Relaxed structures from a DFT study of interstitial H near the interface of HfO2 on In-terminated InAs(001)

They can include metastable forms and reference structures, such as a clean host or a free molecule. Learned potentials proposed many of the starting structures, and made any amorphous part.

A periodic cell (As40H3Hf42In48O95, charge +1), relaxed in r2SCAN:
228
Lattice="12.2171 0 0 0 12.2171 0 -0.5656 0.4822 28.2393" pbc="T T T"
O 0.891 0.737 0.046
In 5.895 3.25 0.214
In 12.047 2.753 0.254
In 8.614 6.876 0.415
In 9.286 11.892 0.452
In 2.859 0.09 0.754
In 2.763 6.508 0.756
As 10.664 7.951 1.607
As 1.209 4.621 1.712
As 7.371 4.886 1.701
As 10.365 1.608 1.841
As 7.353 10.775 1.787
As 4.564 1.664 1.928
As 4.529 8.019 1.858
As 1.296 10.665 2.025
In 2.89 3.227 3.247
In 11.897 6.21 3.201
In 9.019 9.269 3.245
In 11.991 0.113 3.349
In 8.846 3.28 3.258
In 5.967 0.091 3.435
In 5.893 6.318 3.353
In 2.889 9.253 3.5
As 1.347 1.681 4.787
As 10.432 4.711 4.811
As 4.341 4.77 4.834
As 1.262 7.657 4.827
As 7.481 7.8 4.842
As 7.446 1.709 4.881
As 10.442 10.822 4.859
As 4.408 10.83 4.962
In 12.012 3.178 6.298
In 12 9.261 6.324
In 8.956 0.146 6.385
In 2.822 0.167 6.372
In 5.861 3.224 6.353
In 2.796 6.223 6.399
In 8.936 6.235 6.366
In 5.946 9.279 6.412
As 4.325 1.71 7.896
As 10.515 1.658 7.876
As 1.257 4.701 7.905
As 7.38 4.746 7.899
As 10.48 7.747 7.883
As 4.359 7.757 7.893
As 1.338 10.774 7.862
As 7.465 10.812 7.931
In 8.973 3.218 9.335
In 5.855 12.345 9.341
In 2.803 3.226 9.434
In 11.983 6.247 9.438
In 5.848 6.254 9.449
In 8.963 9.226 9.441
In 2.863 9.281 9.443
In 12.004 12.272 9.358
As 7.416 1.682 10.782
As 1.231 1.657 10.881
As 10.571 10.693 10.938
As 4.42 10.812 10.938
As 4.26 4.805 10.999
As 10.388 4.773 10.954
As 1.306 7.753 10.986
As 7.373 7.766 11.007
In 8.863 12.214 12.182
In 5.924 3.246 12.277
In 2.815 12.382 12.319
In 11.942 3.209 12.375
In 8.856 6.241 12.563
In -0.209 9.178 12.618
In 5.956 9.353 12.592
In 2.779 6.327 12.65
H 2.586 9.714 13.13
As 4.466 1.636 13.7
As 10.141 1.73 13.654
As 1.674 10.606 13.948
As 1.228 4.583 14.039
As 7.744 10.748 13.986
As 7.281 4.66 14.066
As 10.489 7.583 14.181
As 4.35 7.901 14.188
In 6.018 12.331 15.119
In 3.079 3.166 15.251
In 8.451 2.765 15.466
In 11.47 5.475 15.51
In 5.621 6.057 15.492
In 11.09 0.673 15.742
In 9.488 9.356 15.828
In 3.3 9.631 15.971
O 11.162 10.84 16.008
O 3.907 4.916 16.065
O 9.983 4.105 16.187
O 5.157 10.804 16.243
O 6.731 1.708 16.434
O 2.783 1.714 16.646
O -0.096 2.173 16.805
H 8.209 9.407 16.984
O 9.581 1.523 17.118
O 1.603 9.284 17.32
O 10.896 8.397 17.527
O 5.635 6.341 17.64
O 8.448 6.575 17.64
O 11.757 5.35 17.689
Hf -0.199 10.158 17.742
O 4.16 9.036 17.847
Hf 10.71 3.291 17.902
Hf 1.485 1.735 18.03
Hf 3.866 5.329 18.066
Hf 5.688 10.382 18.2
Hf 5.843 1.846 18.265
O 4.715 3.4 18.293
O 0.77 11.993 18.267
O 2.286 3.944 18.549
Hf 10.249 6.754 18.495
O 4.921 12.313 18.49
O 10.127 10.912 18.591
O 7.533 11.415 18.559
O 2.29 6.57 18.693
Hf 9.082 0.494 18.858
Hf 7.085 6.821 18.99
O 6.912 8.898 19.024
Hf 2.594 8.699 19.116
O 7.589 2.085 19.203
O 0.118 3.134 19.239
O 9.747 4.657 19.192
Hf 0.781 5.192 19.463
O 10.024 2.174 19.624
O 2.609 1.334 19.689
O 0.467 9.646 19.675
Hf 8.652 9.96 19.726
O 2.891 10.641 19.73
O 11.774 6.906 19.947
O 9.037 7.797 19.856
O 4.365 5.156 20.043
O 7.222 5.098 20.071
Hf 3.502 3.257 20.228
O 4.334 7.939 20.199
Hf 8.456 3.542 20.34
O 5.321 10.479 20.251
O 5.081 1.928 20.402
Hf 1.222 11.533 20.425
Hf 4.242 12.164 20.458
O 11.727 12.559 20.559
O 9.019 11.868 20.75
O 2.149 4.927 20.996
Hf 11.544 2.401 21.122
O 1.842 7.885 21.118
O 10.231 9.554 21.233
Hf -0.059 8.443 21.278
O -0.286 4.583 21.394
Hf 3.469 6.533 21.432
O 6.883 7.322 21.482
Hf 5.623 8.928 21.505
O 7.682 9.788 21.688
O 1.217 2.546 21.849
O 2.65 12.193 21.827
O 5.812 12.375 21.896
O 6.983 3.312 22.025
O 9.732 3.252 21.988
O 8.879 5.863 22.033
Hf 8.877 7.97 22.02
Hf 10.582 11.528 22.105
O 0.404 10.481 22.162
O 3.739 2.926 22.261
Hf 6.902 5.33 22.352
O 4.994 5.616 22.519
Hf 5.518 1.983 22.602
O 10.861 7.456 22.638
O 11.192 1.178 22.715
Hf 10.561 5.116 22.814
O 4.238 8.074 22.781
Hf 1.414 4.494 22.896
Hf 2.326 1.478 23.235
O 5.59 10.128 23.23
Hf 7.156 11.431 23.172
O 2.731 5.907 23.326
O 9.038 12.278 23.409
O 0.084 5.665 23.842
Hf 9.845 1.963 23.994
O 8.61 8.076 23.972
O 10.846 10.638 24.044
O 4.097 1.078 24.089
O 6.703 1.078 24.088
O 11.111 3.528 24.122
O 1.02 0.439 24.347
O 1.9 3.187 24.32
O 6.853 5.37 24.353
Hf 4.536 6.161 24.442
Hf 0.733 10.606 24.39
Hf 4.274 9.275 24.563
O 9.83 5.754 24.677
O 0.39 8.596 24.685
O 2.753 10.6 24.714
Hf 10.601 7.84 24.808
O 8.387 3.046 24.875
O 7.766 10.55 24.961
O 5.771 7.834 25.065
O 3.203 7.67 25.261
O 4.143 4.554 25.429
O 10.643 0.964 25.533
Hf 11.587 4.825 25.722
Hf 7.483 8.599 25.732
Hf 9.619 11.22 25.666
Hf 8.264 4.886 25.896
Hf 7.011 1.842 25.951
O 9.72 9.147 26.043
Hf 3.924 12.27 26.002
Hf 1.36 7.38 26.096
O 5.064 10.456 26.051
O 1.375 5.349 26.186
Hf 0.351 1.016 26.302
Hf 2.542 3.681 26.3
O 11.532 6.835 26.256
O 0.218 11.116 26.321
O 2.433 1.458 26.481
O 8.225 0.503 26.64
O 0.267 3.133 26.569
O 8.107 6.774 26.608
O 5.286 1.285 26.694
O 6.917 3.655 26.967
O 10.028 4.351 26.961
H 2.902 6.722 27.401
O 1.022 8.456 27.736
O 6.931 8.91 27.665
O 10.084 11.185 27.673
O 3.501 11.496 27.846
O 3.374 4.081 27.997
In -0.414 10 28.171
In 5.174 10.105 28.216

A periodic cell (As40H3Hf42In48O95, net moment 1 μB), relaxed in r2SCAN:
228
Lattice="12.2171 0 0 0 12.2171 0 -0.5656 0.4822 28.2393" pbc="T T T"
O 0.901 0.734 0.048
In 5.895 3.249 0.214
In 12.061 2.749 0.261
In 8.614 6.874 0.414
In 9.291 11.895 0.444
In 2.862 0.079 0.765
In 2.77 6.506 0.752
As 10.666 7.953 1.593
As 1.215 4.624 1.706
As 7.367 4.889 1.693
As 10.368 1.609 1.833
As 7.357 10.78 1.774
As 4.567 1.662 1.922
As 4.532 8.019 1.852
As 1.29 10.658 2.022
In 2.895 3.228 3.244
In 8.848 3.285 3.248
In 11.902 6.217 3.191
In 9.023 9.274 3.235
In 11.992 0.115 3.348
In 5.974 0.093 3.429
In 5.897 6.321 3.353
In 2.889 9.251 3.496
As 1.35 1.686 4.775
As 10.433 4.721 4.79
As 4.343 4.774 4.826
As 1.264 7.658 4.819
As 7.487 7.807 4.829
As 7.449 1.716 4.866
As 4.408 10.833 4.943
As 10.441 10.825 4.851
In 5.866 3.228 6.347
In 12.016 3.194 6.284
In 12.002 9.266 6.32
In 2.826 0.169 6.362
In 8.957 0.155 6.378
In 2.799 6.227 6.399
In 8.944 6.244 6.357
In 5.944 9.285 6.399
As 1.341 10.781 7.848
As 4.327 1.712 7.881
As 10.517 1.678 7.851
As 1.258 4.708 7.898
As 7.389 4.753 7.88
As 4.363 7.765 7.88
As 10.481 7.755 7.876
As 7.456 10.824 7.909
In 8.982 3.233 9.325
In 12.002 12.29 9.335
In 5.855 12.351 9.336
In 2.807 3.229 9.426
In 5.853 6.256 9.435
In 11.992 6.263 9.441
In 8.955 9.244 9.426
In 2.859 9.281 9.436
As 7.419 1.697 10.765
As 1.236 1.658 10.87
As 10.396 4.782 10.949
As 10.566 10.718 10.901
As 4.421 10.812 10.929
As 4.266 4.81 10.977
As 1.304 7.773 10.992
As 7.378 7.77 10.991
In 8.879 12.238 12.156
In 5.932 3.265 12.264
In 2.82 12.384 12.319
In 11.958 3.22 12.372
In 2.78 6.325 12.64
In 8.871 6.263 12.566
In -0.222 9.219 12.615
In 5.948 9.339 12.581
H 2.556 9.72 13.152
As 4.477 1.648 13.687
As 10.141 1.745 13.654
As 7.739 10.768 13.95
As 1.224 4.598 14.046
As 1.669 10.639 13.969
As 7.283 4.672 14.06
As 10.506 7.601 14.183
As 4.338 7.909 14.192
In 6.018 12.338 15.112
In 3.068 3.161 15.233
In 8.43 2.765 15.466
In 11.431 5.457 15.516
In 5.61 6.057 15.485
In 11.082 0.678 15.741
In 9.44 9.411 15.739
In 3.303 9.658 15.97
O 11.142 10.847 16.02
O 3.906 4.903 16.071
O 9.939 4.088 16.225
O 5.194 10.805 16.252
O 6.723 1.702 16.448
O 2.777 1.712 16.64
O -0.102 2.178 16.81
H 8.26 9.409 17.003
O 9.586 1.493 17.138
O 1.596 9.28 17.327
O 5.627 6.335 17.646
O 10.909 8.383 17.554
O 11.745 5.326 17.715
O 8.443 6.559 17.651
Hf -0.22 10.133 17.737
O 4.155 9.044 17.849
Hf 10.698 3.277 17.918
Hf 1.481 1.728 18.026
Hf 3.861 5.318 18.065
Hf 5.693 10.376 18.201
Hf 5.839 1.838 18.272
O 4.708 3.39 18.305
O 0.768 11.99 18.275
Hf 10.248 6.747 18.496
O 4.916 12.305 18.497
O 2.279 3.935 18.553
O 10.129 10.906 18.616
O 7.534 11.406 18.574
O 2.286 6.561 18.699
Hf 9.082 0.483 18.872
Hf 7.079 6.809 18.992
O 6.91 8.886 19.027
Hf 2.587 8.695 19.109
O 7.583 2.075 19.215
O 9.739 4.644 19.215
O 0.114 3.117 19.254
Hf 0.773 5.18 19.463
O 10.015 2.164 19.642
O 2.603 1.324 19.689
O 0.462 9.644 19.679
Hf 8.652 9.946 19.728
O 2.889 10.63 19.74
O 9.035 7.788 19.863
O 4.358 5.147 20.047
O 11.772 6.896 19.958
O 7.211 5.087 20.08
Hf 3.493 3.25 20.231
O 4.334 7.929 20.198
O 5.32 10.47 20.257
O 5.071 1.919 20.412
Hf 8.449 3.533 20.351
Hf 1.216 11.533 20.411
Hf 4.237 12.152 20.461
O 11.715 12.551 20.568
O 9.007 11.856 20.774
O 2.144 4.918 21.001
Hf 11.539 2.395 21.129
O 1.841 7.882 21.12
O 10.228 9.545 21.242
Hf -0.061 8.437 21.276
O -0.29 4.573 21.402
Hf 3.462 6.526 21.428
O 6.88 7.313 21.487
Hf 5.619 8.918 21.503
O 7.678 9.775 21.691
O 2.644 12.19 21.827
O 1.214 2.539 21.853
O 5.812 12.366 21.894
O 9.727 3.243 22.002
O 6.976 3.305 22.034
O 8.874 5.853 22.039
Hf 8.875 7.96 22.021
Hf 10.582 11.52 22.11
O 0.401 10.478 22.165
O 3.734 2.924 22.266
Hf 6.896 5.324 22.353
O 4.987 5.613 22.519
Hf 5.511 1.974 22.601
O 10.858 7.448 22.642
O 11.19 1.171 22.723
Hf 10.558 5.11 22.819
O 4.234 8.07 22.782
Hf 1.41 4.488 22.898
Hf 2.323 1.472 23.235
O 5.59 10.124 23.23
Hf 7.16 11.422 23.158
O 2.725 5.904 23.327
O 9.042 12.267 23.431
O 0.082 5.66 23.847
Hf 9.846 1.958 24
O 8.608 8.068 23.974
O 10.848 10.626 24.049
O 4.096 1.071 24.086
O 6.703 1.072 24.082
O 11.111 3.523 24.129
O 1.018 0.433 24.348
O 1.897 3.182 24.322
O 6.846 5.366 24.355
Hf 4.532 6.157 24.44
Hf 0.735 10.6 24.386
Hf 4.275 9.271 24.561
O 9.827 5.75 24.68
O 0.39 8.59 24.684
O 2.754 10.597 24.71
Hf 10.599 7.837 24.808
O 8.385 3.044 24.874
O 7.76 10.542 24.955
O 5.768 7.829 25.065
O 3.201 7.669 25.26
O 4.138 4.55 25.426
O 10.646 0.96 25.538
Hf 11.583 4.821 25.726
Hf 7.481 8.595 25.729
Hf 9.612 11.216 25.657
Hf 7.007 1.837 25.943
Hf 8.26 4.882 25.898
O 9.715 9.143 26.041
Hf 3.92 12.264 26
Hf 1.359 7.375 26.095
O 5.061 10.45 26.051
O 1.372 5.345 26.187
Hf 0.353 1.007 26.305
Hf 2.539 3.675 26.3
O 11.529 6.833 26.257
O 0.229 11.11 26.322
O 2.433 1.457 26.473
O 8.222 0.5 26.63
O 0.265 3.128 26.57
O 8.104 6.769 26.607
O 5.284 1.276 26.689
O 6.912 3.649 26.963
O 10.022 4.349 26.961
H 2.902 6.718 27.394
O 1.026 8.452 27.732
O 6.931 8.907 27.661
O 10.086 11.187 27.662
O 3.497 11.492 27.844
O 3.374 4.081 27.993
In -0.416 9.996 28.167
In 5.175 10.104 28.216

A periodic cell (As40H3Hf42In48O95, charge +1), relaxed in HSE06:
228
Lattice="12.2171 0 0 0 12.2171 0 -0.5656 0.4822 28.2393" pbc="T T T"
O 0.933 0.745 0.052
In 5.904 3.279 0.233
In 12.087 2.749 0.277
In 8.611 6.882 0.418
In 9.302 11.882 0.459
In 2.87 0.082 0.79
In 2.745 6.531 0.772
As 10.654 7.954 1.626
As 1.219 4.628 1.74
As 7.38 4.893 1.722
As 10.383 1.605 1.841
As 7.361 10.778 1.795
As 4.568 1.678 1.937
As 4.526 8.025 1.868
As 1.296 10.671 2.052
In 11.89 6.213 3.213
In 2.896 3.225 3.271
In 8.859 3.273 3.262
In 9.013 9.267 3.26
In 5.97 0.1 3.435
In 11.988 0.117 3.371
In 5.888 6.322 3.362
In 2.892 9.254 3.516
As 1.348 1.681 4.801
As 10.434 4.708 4.82
As 4.346 4.772 4.847
As 1.263 7.658 4.835
As 7.452 1.709 4.884
As 7.476 7.798 4.851
As 10.441 10.819 4.869
As 4.414 10.836 4.965
In 12.012 3.176 6.309
In 12.001 9.26 6.331
In 8.957 0.145 6.391
In 2.826 0.165 6.378
In 5.868 3.222 6.356
In 2.796 6.224 6.405
In 8.934 6.234 6.369
In 5.944 9.281 6.416
As 4.329 1.709 7.897
As 10.514 1.656 7.88
As 1.26 4.698 7.908
As 7.383 4.744 7.902
As 10.479 7.744 7.883
As 4.36 7.758 7.894
As 1.337 10.775 7.865
As 7.465 10.811 7.931
In 8.971 3.215 9.337
In 5.857 12.343 9.34
In 2.804 3.221 9.434
In 11.98 6.24 9.433
In 5.848 6.251 9.446
In 8.963 9.226 9.438
In 2.864 9.281 9.438
In 12.003 12.27 9.36
As 7.415 1.678 10.779
As 1.234 1.651 10.881
As 10.567 10.693 10.937
As 4.422 10.808 10.931
As 4.262 4.8 10.994
As 10.389 4.768 10.952
As 1.307 7.747 10.97
As 7.376 7.762 11
In 8.855 12.21 12.18
In 5.922 3.237 12.273
In 2.818 12.373 12.314
In 11.94 3.201 12.369
In 8.855 6.239 12.556
In 2.778 6.329 12.634
In -0.205 9.169 12.598
In 5.954 9.344 12.58
H 2.615 9.664 13.092
As 10.132 1.727 13.648
As 4.462 1.632 13.694
As 1.707 10.561 13.91
As 1.227 4.584 14.02
As 7.731 10.746 13.975
As 7.277 4.658 14.053
As 10.497 7.579 14.166
As 4.35 7.893 14.177
In 6.011 12.329 15.117
In 3.073 3.168 15.233
In 8.451 2.772 15.454
In 11.475 5.47 15.497
In 5.611 6.044 15.48
In 11.07 0.679 15.74
In 9.508 9.36 15.804
In 3.308 9.623 15.969
O 11.166 10.855 16.007
O 3.91 4.903 16.058
O 9.997 4.098 16.166
O 5.146 10.813 16.242
O 6.728 1.706 16.422
O 2.754 1.734 16.626
O -0.107 2.147 16.815
H 8.229 9.411 16.953
O 9.572 1.532 17.112
O 1.611 9.303 17.314
O 10.906 8.404 17.522
O 5.646 6.328 17.622
O 8.459 6.582 17.634
O 11.755 5.355 17.677
Hf -0.197 10.164 17.741
O 4.161 9.04 17.841
Hf 10.71 3.296 17.894
Hf 1.485 1.74 18.031
Hf 3.872 5.324 18.06
Hf 5.688 10.384 18.2
Hf 5.849 1.847 18.262
O 4.718 3.398 18.3
O 0.777 11.995 18.287
Hf 10.257 6.76 18.487
O 4.931 12.315 18.493
O 2.292 3.947 18.55
O 10.129 10.917 18.585
O 7.539 11.413 18.554
O 2.297 6.569 18.682
Hf 9.082 0.497 18.853
Hf 7.096 6.826 18.975
O 6.921 8.901 19
Hf 2.597 8.704 19.114
O 7.595 2.089 19.193
O 0.117 3.143 19.233
O 9.745 4.654 19.176
Hf 0.791 5.195 19.456
O 10.027 2.176 19.617
O 2.623 1.348 19.681
O 0.473 9.645 19.67
Hf 8.652 9.965 19.724
O 2.896 10.641 19.74
O 11.774 6.902 19.94
O 9.036 7.801 19.851
O 4.362 5.165 20.034
O 7.232 5.11 20.068
Hf 3.516 3.259 20.22
O 4.327 7.952 20.206
O 5.329 10.481 20.248
Hf 8.457 3.548 20.332
O 5.09 1.922 20.399
Hf 1.222 11.529 20.425
Hf 4.245 12.166 20.457
O 11.736 12.562 20.578
O 9.029 11.864 20.738
O 2.152 4.921 20.99
Hf 11.54 2.406 21.12
O 1.835 7.882 21.102
O 10.227 9.552 21.231
Hf -0.063 8.445 21.27
O -0.283 4.582 21.399
Hf 3.467 6.535 21.429
O 6.881 7.329 21.482
Hf 5.62 8.932 21.511
O 7.678 9.788 21.687
O 2.645 12.202 21.818
O 1.202 2.546 21.867
O 5.806 12.373 21.908
O 6.979 3.318 22.016
O 9.731 3.265 21.976
O 8.876 5.871 22.038
Hf 8.873 7.972 22.017
Hf 10.58 11.529 22.106
O 0.395 10.471 22.16
O 3.738 2.907 22.251
Hf 6.9 5.336 22.346
O 4.991 5.62 22.516
Hf 5.519 1.98 22.605
O 10.861 7.463 22.638
O 11.162 1.186 22.708
Hf 10.556 5.114 22.816
O 4.237 8.071 22.787
Hf 1.411 4.493 22.888
Hf 2.328 1.48 23.239
O 5.586 10.123 23.237
Hf 7.145 11.43 23.191
O 2.724 5.913 23.31
O 9.031 12.265 23.412
O 0.076 5.65 23.841
Hf 9.84 1.955 24.008
O 8.61 8.081 23.97
O 4.099 1.079 24.089
O 6.705 1.081 24.092
O 11.085 3.53 24.128
O 10.848 10.642 24.052
O 1.013 0.438 24.346
O 1.897 3.192 24.317
O 6.856 5.367 24.345
Hf 4.524 6.171 24.432
Hf 0.727 10.61 24.401
Hf 4.267 9.273 24.572
O 9.826 5.759 24.678
O 0.383 8.601 24.701
O 2.749 10.603 24.715
Hf 10.596 7.841 24.804
O 8.38 3.036 24.891
O 7.756 10.549 24.976
O 5.762 7.837 25.067
O 3.192 7.671 25.268
O 4.13 4.569 25.417
O 10.645 0.953 25.534
Hf 11.575 4.824 25.725
Hf 7.484 8.588 25.735
Hf 9.614 11.212 25.673
Hf 8.261 4.882 25.898
Hf 7.011 1.834 25.966
O 9.701 9.141 26.038
Hf 3.911 12.268 26.009
Hf 1.347 7.38 26.109
O 5.037 10.445 26.071
O 1.365 5.351 26.19
O 11.53 6.834 26.248
Hf 0.362 1.02 26.305
Hf 2.545 3.691 26.293
O 0.234 11.124 26.333
O 2.432 1.47 26.451
O 0.256 3.134 26.581
O 8.094 6.766 26.623
O 8.232 0.5 26.658
O 5.291 1.259 26.689
O 6.908 3.646 26.977
O 10.019 4.36 26.958
H 2.882 6.721 27.419
O 6.923 8.902 27.668
O 10.093 11.173 27.679
O 1 8.452 27.753
O 3.502 11.513 27.864
O 3.399 4.069 27.983
In -0.399 10.019 28.194
In 5.179 10.113 28.224

A periodic cell (As40H3Hf42In48O95, charge +1), relaxed in HSE06:
228
Lattice="12.2171 0 0 0 12.2171 0 -0.5656 0.4822 28.2393" pbc="T T T"
O 0.899 0.744 0.047
In 5.903 3.284 0.222
In 12.045 2.759 0.251
In 8.609 6.884 0.416
In 9.299 11.881 0.457
In 2.863 0.105 0.753
In 2.736 6.534 0.774
As 10.65 7.96 1.627
As 1.203 4.627 1.729
As 7.375 4.898 1.725
As 10.374 1.606 1.847
As 7.356 10.779 1.793
As 4.561 1.686 1.928
As 4.519 8.027 1.871
As 1.298 10.691 2.039
In 11.884 6.215 3.205
In 2.888 3.235 3.256
In 8.851 3.276 3.263
In 9.006 9.272 3.256
In 5.965 0.108 3.423
In 11.987 0.123 3.367
In 5.881 6.326 3.363
In 2.881 9.266 3.505
As 1.345 1.694 4.8
As 10.428 4.714 4.821
As 4.337 4.774 4.849
As 1.256 7.665 4.83
As 7.442 1.712 4.888
As 7.469 7.808 4.856
As 10.429 10.83 4.87
As 4.408 10.845 4.955
In 12.009 3.188 6.307
In 11.986 9.263 6.317
In 2.837 0.186 6.368
In 8.946 0.151 6.399
In 5.861 3.228 6.359
In 2.791 6.235 6.401
In 8.927 6.238 6.365
In 5.932 9.294 6.409
As 1.335 10.787 7.835
As 4.325 1.721 7.915
As 10.513 1.666 7.882
As 1.265 4.705 7.917
As 7.375 4.754 7.902
As 4.357 7.767 7.896
As 10.466 7.756 7.886
As 7.426 10.836 7.946
In 8.969 3.227 9.333
In -0.17 12.304 9.338
In 11.966 6.239 9.422
In 8.918 9.229 9.419
In 2.867 9.323 9.406
In 5.835 12.369 9.392
In 2.808 3.233 9.46
In 5.847 6.265 9.451
As 7.427 1.704 10.801
As 1.251 1.651 10.906
As 10.543 10.736 10.883
As 4.277 4.819 11.012
As 10.381 4.78 10.957
As 1.357 7.742 10.955
As 7.375 7.757 11.021
As 4.398 10.792 10.973
In 8.879 12.253 12.207
In 5.979 3.306 12.305
In 11.739 8.92 12.348
In 11.899 3.182 12.371
In 2.872 12.408 12.352
In 8.827 6.206 12.59
In 5.946 9.333 12.604
In 2.777 6.314 12.669
As 4.53 1.682 13.689
As 10.199 1.677 13.72
H 0.896 10.247 13.862
As 1.237 4.559 14.001
As 7.725 10.761 13.952
As 7.301 4.666 14.146
As 10.455 7.577 14.21
As 4.264 7.969 14.176
As 1.725 11.387 14.497
In 6.034 12.351 15.133
In 3.109 3.173 15.242
In 11.748 0.497 15.384
In 8.531 2.72 15.515
In 11.544 5.487 15.514
In 5.575 6.111 15.492
In 9.46 9.455 15.781
In 3.294 9.733 16.003
O 11.121 10.799 16.012
O 10.071 4.132 16.127
O 3.905 4.923 16.058
O 5.199 10.818 16.243
O 6.708 1.697 16.442
O 2.711 1.722 16.596
O -0.131 2.039 16.801
H 8.188 9.327 16.927
O 9.457 1.695 17.181
O 1.595 9.27 17.314
O 10.896 8.376 17.535
O 5.632 6.344 17.633
O 8.448 6.56 17.65
O 11.79 5.377 17.677
Hf -0.23 10.132 17.742
Hf 10.711 3.248 17.849
O 4.156 9.068 17.834
Hf 1.469 1.716 18.039
Hf 3.876 5.309 18.075
Hf 5.708 10.383 18.205
Hf 5.856 1.835 18.285
O 4.71 3.379 18.298
O 0.792 11.964 18.293
Hf 10.251 6.739 18.493
O 7.553 11.41 18.535
O 4.93 12.305 18.501
O 2.292 3.934 18.553
O 10.131 10.903 18.588
O 2.306 6.555 18.693
Hf 9.098 0.508 18.809
Hf 7.095 6.822 18.992
O 6.929 8.899 19.008
O 9.754 4.618 19.149
Hf 2.593 8.691 19.104
O 0.119 3.111 19.208
O 7.578 2.052 19.256
Hf 0.783 5.178 19.447
O 10.04 2.148 19.643
O 2.623 1.325 19.677
O 0.473 9.625 19.672
Hf 8.659 9.974 19.731
O 2.904 10.617 19.755
O 9.037 7.791 19.858
O 4.367 5.142 20.044
O 11.769 6.88 19.956
O 7.244 5.096 20.075
Hf 3.497 3.241 20.231
O 4.338 7.937 20.197
Hf 8.473 3.526 20.327
O 5.342 10.476 20.253
O 5.073 1.914 20.416
Hf 1.224 11.506 20.419
Hf 4.243 12.15 20.464
O 11.745 12.545 20.583
O 9.03 11.857 20.729
O 2.15 4.918 20.988
Hf 11.544 2.392 21.114
O 1.841 7.872 21.103
O 10.23 9.544 21.235
Hf -0.059 8.429 21.271
O -0.283 4.558 21.393
Hf 3.468 6.527 21.424
O 6.885 7.322 21.474
Hf 5.622 8.923 21.509
O 7.681 9.782 21.699
O 1.223 2.538 21.847
O 2.645 12.191 21.821
O 5.803 12.367 21.913
O 6.979 3.309 22.024
O 9.731 3.256 21.985
O 8.881 5.867 22.044
Hf 8.877 7.967 22.016
Hf 10.576 11.524 22.095
O 0.398 10.457 22.165
O 3.737 2.912 22.267
Hf 6.906 5.324 22.338
O 5 5.625 22.518
Hf 5.519 1.978 22.605
O 10.861 7.458 22.647
O 11.172 1.18 22.709
Hf 10.562 5.107 22.813
O 4.232 8.07 22.783
Hf 1.419 4.48 22.883
Hf 2.327 1.47 23.232
O 5.586 10.116 23.238
Hf 7.146 11.423 23.184
O 2.73 5.901 23.308
O 9.03 12.264 23.406
O 0.083 5.641 23.833
Hf 9.836 1.953 23.993
O 8.61 8.073 23.974
O 4.091 1.071 24.096
O 6.704 1.078 24.094
O 11.087 3.524 24.129
O 10.844 10.637 24.051
O 1.891 3.179 24.32
O 6.869 5.357 24.346
O 1.019 0.434 24.352
Hf 4.524 6.165 24.431
Hf 0.723 10.605 24.391
Hf 4.265 9.267 24.566
O 9.832 5.75 24.681
O 0.382 8.599 24.705
O 2.745 10.593 24.717
Hf 10.595 7.838 24.805
O 8.386 3.03 24.899
O 7.757 10.546 24.974
O 5.762 7.832 25.065
O 3.192 7.663 25.268
O 4.133 4.56 25.417
O 10.638 0.952 25.529
Hf 11.585 4.821 25.717
Hf 7.484 8.585 25.73
Hf 9.614 11.21 25.669
Hf 8.26 4.88 25.889
Hf 7.009 1.83 25.964
O 9.701 9.138 26.041
Hf 3.91 12.263 26.006
Hf 1.348 7.382 26.109
O 5.035 10.442 26.067
O 1.373 5.351 26.184
O 11.534 6.829 26.246
Hf 0.35 1.019 26.299
Hf 2.545 3.687 26.291
O 0.224 11.123 26.33
O 2.429 1.459 26.481
O 0.265 3.135 26.579
O 8.095 6.762 26.625
O 8.228 0.497 26.661
O 5.288 1.256 26.69
O 6.908 3.646 26.977
O 10.034 4.35 26.966
H 2.88 6.722 27.426
O 6.918 8.9 27.667
O 10.087 11.171 27.681
O 0.996 8.454 27.756
O 3.504 11.505 27.867
O 3.394 4.072 27.983
In -0.398 10.026 28.185
In 5.175 10.111 28.218
